First-principles data

Within DFT-PBEsol, RuCrSb2 in #26 (parallel spins) is found to have a magnetic moment of 0.72 μB/atom.

Cu2MnHfS4 in #42 was studied in DFT-HSE06, where its magnetic moment equals 0.00 μB/atom.

MoCo in #166 was studied in rSCAN (remark: not the ground state), where its magnetic moment equals 0.80 μB/atom.

Within DFT-PBEsol, NaAgBaMnV2O8 in #156 is found to have a magnetic moment of 0.36 μB/atom.

Within DFT-HSE06, CaSb2RuO6 in #146 (-4.5% [0001] uniaxial strain) is found to have a magnetic moment of 0.20 μB/atom.

CrPTe3 in #12 (-2% (001) biaxial strain) was studied in rev-vdW-DF2, where its magnetic moment equals 0.55 μB/atom.

Within vdW-DF-cx, Mn4AgC2As in P-6m2 is found to have a magnetic moment of 1.01 μB/atom.

layered LiCrO2 (-0.8% [0001] uniaxial strain) was studied in HSE03 (remark: not the ground state), where its magnetic moment equals 0.75 μB/atom.

La3CoInS7 in #173 (ferromagnetic) was studied in DFT-PBEsol, where its magnetic moment equals 0.08 μB/atom.

Within mTASK, LuV4Cu3O12 in #204 is found to have a magnetic moment of 0.10 μB/atom.

NiAgPd2Au2 in #156 (in the NiAgPd2In2 lattice) was studied in SCAN+rVV10, where its magnetic moment equals 0.13 μB/atom.

A15 Fe in #223 was studied in DFT-r2SCAN, where its magnetic moment equals 2.68 μB/atom. In the lab, Fe (Im-3m) shows a saturation moment per atom of 2.218 μB.

hematophanite (Pb4Fe3O8Cl) (pressurized to 12 GPa) was studied in DFT-PBEsol, where its magnetic moment equals 0.66 μB/atom.

Fe3CoPdMn in #156 (pressurized to 20 GPa) was studied in DFT (LDA), where its magnetic moment equals 1.75 μB/atom.

cubic perovskite BaVO3 (+3% [111] uniaxial strain, lateral dimensions fixed) was studied in DFT (LDA) (remark: doubtful), where its magnetic moment equals 0.00 μB/atom.

FeCo2Ni in #119 (-0.8% (001) biaxial strain) was studied in DFT-r2SCAN, where its magnetic moment equals 1.75 μB/atom.

Fe2CoNi in I4/mmm was studied in vdW-DF2, where its magnetic moment equals 1.81 μB/atom.

Within rMS-RPBEl, CeAg3As2 in P-3m1 (on the lattice of CeAg3Sb2) is found to have a magnetic moment of 0.16 μB/atom.

μ-Nb6Fe7 was studied in DFT-PBEsol, where its magnetic moment equals 0.55 μB/atom.

Within DFT-PBEsol, Pu4SeS3 in #221 (+1.6% (001) biaxial strain) is found to have a magnetic moment of 2.82 μB/atom.

MoCrPt6 in P4/mmm was studied in DFT-r2SCAN, where its magnetic moment equals 0.58 μB/atom.

Within DFT-r2SCAN, MnCuCo4Sn2 in #123 (-0.75% (001) biaxial strain) (remark: doubtful: it relaxed to a cell whose proportions differ from the given one's by over 8%) is found to have a magnetic moment of 0.98 μB/atom.

Ca2HfFeO6 in Fm-3m was studied in PBEsol+SOC, where its magnetic moment equals 0.20 μB/atom.

Cs2NaTiCl6 in #225 (pressurized to 1.5 GPa) was studied in DFT-r2SCAN, where its magnetic moment equals 0.10 μB/atom.

KNp2S6 in Immm was studied in DFT-HSE06, where its magnetic moment equals 0.78 μB/atom.

cubic CoO in #225 (under biaxial strain of +1.6% in the (110) plane, other dimensions fixed) was studied in DFT-HSE06 (remark: not the ground state), where its magnetic moment equals 1.50 μB/atom.

Within DFT-PBEsol, Ti3VRh4 in I4/mmm is found to have a magnetic moment of 0.20 μB/atom.

Cr2AgS4 in #227 (↑↑↓↓ spin order) was studied in DFT-HSE06, where its magnetic moment equals 0.00 μB/atom.

Within BEEF-vdW, Ca2FeNi3P4 in P-4m2 (remark: not the ground state) is found to have a magnetic moment of 0.17 μB/atom.

Within PBEsol+SOC, RuAgF6 in #148 (+2.4% [0001] uniaxial strain) is found to have a magnetic moment of 0.37 μB/atom.

Sc2Ni3MnGe4 in #115 was studied in MS-PBEl (remark: doubtful), where its magnetic moment equals 0.23 μB/atom.

MnRh5Cu2 in #139 (+0.8% (100) biaxial strain) was studied in DFT-HSE06, where its magnetic moment equals 0.40 μB/atom.